Simulation summary

L12 Pt₃Mn, FM by GGA-PBEsol => E_f -0.29 eV/atom
ordered SnS₀.₂₅Te₀.₇₅ in #6 by GGA-PBEsol => V/N 29.5 Å3/atom
ordered HgSe₀.₅Te₀.₅ in #160 by GGA-PBEsol => V/N 31.6 Å3/atom
NbVCN in #123, biaxially strained by +1.2% in the (001) plane by GGA-PBEsol => cell parameter a 3.043 Å, c-axis length 4.301 Å, mass density 7.085 g/cc, mean distance to the closest neighbouring atom 2.150 Å, minimum first-shell distance around V 2.150 Å, d_max from V to its first coordination shell 2.151 Å
CdPbTe₂ in #166, biaxially strained by +1.5% in the (0001) plane, cell otherwise fixed by GGA-PBEsol => mean distance to the closest neighbouring atom 3.099 Å, minimum first-shell distance around Cd 3.053 Å, d_max from Cd to its first coordination shell 3.053 Å
BiSbSeTe₂, 2D sheet, uniaxial strain of +3% in the sheet plane, transverse to the shortest primitive vector by GGA-PBEsol => electron effective mass m* 0.09 m_e
ZnAlInO₄ in #160, biaxially strained by +2% in the (0001) plane by GGA-PBE => direction-averaged hole mass mh (harmonic mean) 2.041 m_e, E(ε) − E(0) 7.114 meV atom⁻¹, avg. in-plane stress (+ = tension) 4.815 GPa
yttrium niobate (YNbO₄) in #13 by GGA-PBEsol => cell parameter a 5.090 Å, b lattice parameter 5.395 Å, c-axis length 5.281 Å, mass density 5.662 g/cc, mean distance to the closest neighbouring atom 1.967 Å, interaxial angle β in the conventional cell 96.11 degrees [lab value: YNbO4 (β-fergusonite, C2/c): density 5.57 g/cm³ (calculated from cell)]